Calculated properties

Compound; Space group; System; Theory; Remark; Result; measured
SnCd4SeTe4; R3m; on the lattice of SnPb4SeTe4; LDA; -; electronic DOS in a window of about ±0.2 eV centered on the Fermi energy 0.183 states/eV per atom; -
manganese metastannate (MnSnO₃); R3c, rhombohedral; under 2.5 GPa; RPBE; doubtful; "electronic DOS in a window of about ±0.2 eV centered on the Fermi energy 0.076 states/eV per atom; DOS spin polarization near E_F 78.69 %"; -
LiSbTa₂N₄; I4̄m2, tetragonal; -; GGA-PBEsol; -; electronic DOS in a window of about ±0.2 eV centered on the Fermi energy 0.302 states/eV per atom; -
hexagonal close-packed silver; -; -; r²SCAN; -; "electronic DOS in a window of about ±0.2 eV centered on the Fermi energy 0.268 states/eV per atom; average band velocity magnitude at E_F 14.26 10⁵ m/s"; -
CSi₂; P3̄m1, trigonal; -; GGA-PBEsol; -; electronic DOS in a window of about ±0.2 eV centered on the Fermi energy 0.221 states/eV per atom; -
Zr₇Nb₂; P6̄m2, hexagonal; lattice parameters set to Ti₇Nb₂ values; GGA-PBEsol; -; electronic DOS in a window of about ±0.2 eV centered on the Fermi energy 1.067 states/eV per atom; -
iron palladium (FePd); R3̄m, rhombohedral; biaxial ε_∥ = -3%, (101̄0) plane; WC; -; "electronic DOS in a window of about ±0.2 eV centered on the Fermi energy 0.948 states/eV per atom; average band velocity magnitude at E_F 3.622 10⁵ m/s; DOS spin polarization near E_F -70.65 %; max. atomic spin moment m_s 2.944 Bohr magnetons"; unstrained FePd (CuAu (L1_0) type, ordered, P4/mmm): ordered moment = 2.9 μB (for Fe, extrapolated to 0 K, neutron diffraction and magnetization)
SrGaSi2; P4/mmm; at 0.5 GPa; r²SCAN; -; electronic DOS in a window of about ±0.2 eV centered on the Fermi energy 0.501 states/eV per atom; -